First-principles data

When a 2-atom gold nucleus on the clean TiN(100) surface (most stable isomer not lying flat on the surface) is calculated with r2SCAN+rVV10, the shortest Au-Au distance within the cluster is 2.48 Å, the shortest distance to a surface N atom is 2.08 Å, the net Bader charge on the cluster is -0.36 e, the net Hirshfeld spin moment on the cluster is 0.0 μB and the adhesion energy against the free cluster frozen in this shape (positive if bound) is 2.45 eV. When a 5-atom Au cluster on Ru(0001), with a full layer of H in fcc hollows (most stable isomer not lying flat on the surface) is calculated with r2SCAN+rVV10, the shortest Au-Au distance within the cluster is 2.66 Å, the shortest distance to a surface H atom is 1.95 Å, the net Bader charge on the cluster is -0.22 e, the net Hirshfeld spin moment on the cluster is 0.0 μB and the adhesion energy against the free cluster frozen in this shape (positive if bound) is 6.17 eV.